{"compound": "the reaction MoO2Cl2* + Si* → MoO2Cl* + SiCl* on Mo(111)", "method": "rev-vdW-DF2", "remark": "this method puts whole depositions too far uphill", "energy of reaction with all species adsorbed separately [eV]": 0.66}
{"compound": "the reaction SiH2Cl* → SiHCl* + H* on Si-terminated HfSi(210) (axes b < c < a)", "method": "optB88-vdW//rev-vdW-DF2", "remark": "not checked against measurements", "energy of reaction with all species adsorbed separately [eV]": 0.07}
{"compound": "SiN* → N* + Si* on Al-terminated RuAl(100)", "method": "optB88-vdW//rev-vdW-DF2", "remark": "not checked against measurements", "energy of reaction with all species adsorbed separately [eV]": 0.29}
{"compound": "*CH₃CHC → *CH₂CHC + *H on the N/Ti-terminated TiN(100) facet", "method": "r²SCAN+rVV10//rev-vdW-DF2", "remark": "not checked against measurements", "energy of reaction with all species adsorbed separately [eV]": 0.71}
{"compound": "non-crystalline Al₂O₃ with 7.2 surface OH groups per square nanometer", "system": "reaction [C2H5O]* + Mo(PhEt)2 → [C2H5O]Mo(PhEt)* + PhEt (Mo(PhEt)2 = bis(ethylbenzene)molybdenum) at a full inhibitor layer of ethanol (bound by EtOH + OH* → C2H5O* + H2O; 5.4 per nm²), 1.11 nm² surface unit cell", "method": "optB88-vdW//r²SCAN+rVV10", "remark": "not checked against measurements; one patch of a glass that a learned potential made; the separated products may be too high; the slab has a lower form", "E(separated products) − E(separated reactants) [eV]": 2.03}
{"compound": "clean Ru(0001)", "system": "reaction Hf(NEtMe)4 → C12H31HfN4* + H* (by C-H scission; Hf(NEtMe)4 = tetrakis(ethylmethylamido)hafnium) at a full inhibitor layer of trimethoxy(propyl)silane (bound by Si(nPr)(OMe)3 → SiC6H15O3* + ½ H2; 1.9 per nm²), 1.57 nm² surface unit cell", "method": "rev-vdW-DF2//r²SCAN+rVV10", "remark": "not checked against measurements; the inhibitors move aside, over an unknown barrier", "reaction energy before product desorption, relative to the separated reactants [eV]": -0.18}
{"compound": "surface reaction CH₂NH_ads → CH₂_ads + NH_ads on tetragonal WSi₂(112), Si termination", "method": "r²SCAN+rVV10//rev-vdW-DF2", "remark": "not checked against measurements; the surface itself rearranges", "energy of reaction with all species adsorbed separately [eV]": -0.66}
{"compound": "amorphous SiO₂ with one OH group per six Si atoms (Si₃₆O₇₅H₆ model)", "system": "reaction Si-OH + H2O → Si-OH + H2O of one molecule with one Si-OH bond, for cleavage of one typical Si–O bond of length 1.6 Å, Si center bound to 4 O, departing O bound to 1 H and 1 Si, Si–O–H angle 126°", "method": "rev-vdW-DF2 on r²SCAN+rVV10 geometries", "remark": "the same calculation in r2SCAN+rVV10 missed its lab check on reaction energies; the glass is a bond-switching model; an exchange, so it measures only a rearrangement of the glass", "energy change on reaction (starting from the free gas and the empty glass, by-product lost to the gas phase, negative if energetically favoured) [eV]": 0.00}